DFT results

Ruddlesden-Popper MnSr2O4 by r2SCAN+U → density 5.45 g/cm³, energy above competing phases -6 meV/atom
monoclinic CrScFeYN4 (P21/m) by r2SCAN → density 5.58 g/cm³, energy above competing phases 126 meV/atom, cohesive energy 5.60 eV/atom
monoclinic VAlNaO4F (C2/c) by r2SCAN+rVV10 → density 3.37 g/cm³, energy above competing phases -35 meV/atom, cohesive energy 5.73 eV/atom
monoclinic AgAsSe3 (Pc), no spin by r2SCAN+rVV10 → density 5.03 g/cm³, cohesive energy 2.88 eV/atom
trigonal CuCo4C4 (P-3m1) by r2SCAN → density 7.27 g/cm³, energy above competing phases 504 meV/atom, cohesive energy 5.41 eV/atom, states at Fermi level 0.52 per eV per atom
pyroxene-type GaBiO3 by r2SCAN → density 7.79 g/cm³, energy above competing phases 16 meV/atom, cohesive energy 4.41 eV/atom
orthorhombic CoHf2SrP4 (Cmmm) by r2SCAN → density 6.59 g/cm³, energy above competing phases 129 meV/atom, cohesive energy 5.16 eV/atom, states at Fermi level 0.27 per eV per atom
Hf2SnO5 (P-1) by r2SCAN+rVV10 → density 8.01 g/cm³, energy above competing phases 178 meV/atom, cohesive energy 6.97 eV/atom